Simulation summary

r²SCAN run on cubic Co1 Ti1(110) slab (Pm3̄m), t_film = 10.4 Å (remark: doubtful) finished: work function = 4.2 eV
PW91 run on monoclinic Ge3 N8 Si2 Sn1 (Pm), V_Ge⁰ (site 2 of 3), 28-atom cell, chemical potentials of the pure elements (remark: doubtful: it includes the strain energy of another functional's geometry) finished: formation energy = 8.5 eV
PBE+D3(BJ) run on rhombohedral Al2 As3 Ga2 Sb1(112̄0) slab (R3m), t_film = 10.2 Å finished: calculated smallest direct gap = 0.964 eV
PW91 run on hexagonal Co5 Pd1 (P6̄m2), Fe_Co (site 3 of 3), 20% Fe substitution finished: density of states within about 0.4 eV of the Fermi level = 1.015 states/eV per atom, spin polarisation near the Fermi level = -59.37 %, net spin moment of the cell = 9.571 μB, largest spin moment on one atom = 2.631 μB
r²SCAN run on monoclinic Ir1 Si4 Ti3 (Pm), Ag_Ir, substitution level 1/4 finished: density of states within about 0.4 eV of the Fermi level = 0.515 states/eV per atom
PBE+D3(BJ) run on monoclinic Bi1 Br1 Cd1 O2 (P2₁/m) finished: formation energy = -1.2 eV/atom
DFT-LDA run on InGaAlP3 (Imm2), Sn substituting for P (next to 2 Al and 2 In), 1 in 15 finished: calculated widest gap near the Fermi level = 0.684 eV, calculated gap between filled and empty levels = 0.000 eV
GGA-PBEsol run on cubic Cl1 F3 Rb4 (Pm3̄m) finished: transverse speed of sound in a polycrystal = 1.849 km/s, elastic Debye temperature = 206.1 K